Q: What does WC give for BGaN2 in P-4m2 (remark: doubtful: it includes the strain energy of another functional's geometry)?
A: The formation energy referenced to the F-43m phases of BN and GaN is 330.9 meV per atom.